Simulation summary

Crystal	Functional	Remark	log10 of the thermal desorption rate constant k_des in s⁻¹ at 200 °C	log10 of the thermal desorption rate constant k_des in s⁻¹ at 300 °C	log10 of the thermal desorption rate constant k_des in s⁻¹ at 400 °C
HN(CH3)2/Mo(111)	detailed balance with unit sticking on r2SCAN+rVV10//rev-vdW-DF2	the same calculation in rev-vdW-DF2 missed its lab check on binding energies	1.7	4.2	5.9